Compound; System; Functional; Remark; ¹¹⁵In NQCC (C_Q) [MHz]
InGaZnO4 quenched into the amorphous state at 3 K ps⁻¹; In atom (bonded to 6 O at 2.06 to 2.30 Å), melt-quench model no. 5, without defects; r²SCAN with semicore states; "such values missed their lab check, which had only other elements; a learned potential made the glass"; -169